[r2SCAN + harmonic transition-state theory] an O vacancy near the interface of nitrided SiO2 on the polar faces of 4H-SiC, 0.6 Å into the amorphous SiO2 from interface 2, the C face, (000-1), of 4H-SiC against nitrided SiO2, total charge +1, reaction: among the atoms of Si-H-C, a step that breaks C-H and forms C-Si and O-H (remark: one path at one site in one model; a more direct path may be much lower; the products have a lower arrangement; only H's modes are counted; no tunnelling; not checked against measurements): reverse H/D kinetic isotope effect at 125 °C = 3.3, reverse H/D kinetic isotope effect at 400 °C = 2.1
[r2SCAN + harmonic transition-state theory] a Si dangling bond (backed by two Si and one O) near the interface of Al2O3 on Si(001), 0.6 Å into the Si from interface 1, the upper (001) face of Si against Al2O3, total charge 0, reaction: among the atoms of Si-H + HCl, a step that breaks Si-H and O-H and forms Si-Cl, Al-O and H-H (remark: one path at one site in one model; a more direct path may be much lower; the products have a lower arrangement; only H's modes are counted; no tunnelling; not checked against measurements): reverse H/D kinetic isotope effect at 125 °C = 1.8, reverse H/D kinetic isotope effect at 400 °C = 1.9
[r2SCAN + harmonic transition-state theory] threefold-coordinated Ge with two Si and one Ge neighbours and an unpaired dangling bond, near SiO2 on relaxed Si0.5Ge0.5(001), 0.5 Å into the Si0.5Ge0.5 from interface 2, total charge +1, reaction: Ge-H → bare Ge + H in a nearby bond (remark: one path at one site in one model; the products have a lower arrangement; only H's modes are counted; no tunnelling; the same calculation in HSE06 missed its lab check): reverse H/D kinetic isotope effect at 125 °C = 1.9, reverse H/D kinetic isotope effect at 400 °C = 1.6